{"formula": "CuSbTeSe", "sg": "Pnma", "xc": "r2SCAN with independent particles and HSE06's gap", "spread of the onset of absorption between polarisations [eV]": 0.13, "electronic permittivity by independent particles": 13.80, "limiting solar efficiency of a film 30 nm thick [%]": 16.0, "absorption coefficient at 589 nm [per μm]": 34.85}